compound  space group  system  method  remark  lowest zone-centre optic mode frequency (negative when imaginary) [cm^-1]
Fe3Pt2Co3  P-4m2  -  SevenNet-l3i5 (machine-learned potential)  -  -58.76
CoIr2PdGe4  Pm  -  PET-OMat-S (machine-learned potential)  -  78.08
Ge3Si  P2_1/m  +2% (001) biaxial strain, out-of-plane dimension fixed  Tersoff (force field)  -  106.8
In7P3As3Sb  Imm2  -  MACE-MPA-0 (machine-learned potential)  -  33.42
YFe3Ni2  P6/mmm  -  PET-OMat-S (machine-learned potential)  -  115.9
Ti2TaMoRh2  P4mm  -  HSE12s  -  56.02
BaLa4Y4  I4/mmm  -  DFT (PBEsol)  -  56.29
KAc2OsSe6  Fm-3m  -  BEEF-vdW  doubtful  -92.73
La2ScAg  I4/mmm  -  PET-OMat-S (machine-learned potential)  -  49.24
Sr2PtO2F2  I4/mmm  -  SevenNet-l3i5 (machine-learned potential)  -  -117.3
ScPt2Ga  P4/mmm  -  MACE-MPA-0 (machine-learned potential)  -  74.11
Ba2NiO2F2  I4/mmm  -  SevenNet-l3i5 (machine-learned potential)  -  83.83